DFT results

Crystal & Symmetry & Case & Method & Remark & Result \\
\hline
Sn₂GeSiO₈ & C2, monoclinic & +1.5% (100) biaxial strain, out-of-plane dimension fixed & PBEsol & - & strain-induced change in total energy 0.141 meV per atom; mean biaxial stress (tension positive) 0.473 GPa \\
AuBi3 & P4/mmm & - & PBE+D3(BJ) & - & density of electronic states g(E) within roughly 0.2 eV on either side of the Fermi level 0.469 states/eV per atom; average band velocity magnitude at EF 10.86 10⁵ m/s \\
MgBr₂ & - & two-dimensional crystal & PW91 & - & CBM depth below vacuum 2.70 eV \\
AgW & Cmmm, orthorhombic & - & EAM (force field) & without LO-TO splitting & highest optical phonon frequency at Γ 196 cm^-1 \\